Calculated properties

| crystal | symmetry | functional | volume per atom [Å³ per atom] |
|---|---|---|---|
| rhombohedral Pb2TeSe | R-3m | r2SCAN+rVV10 | 31.4 |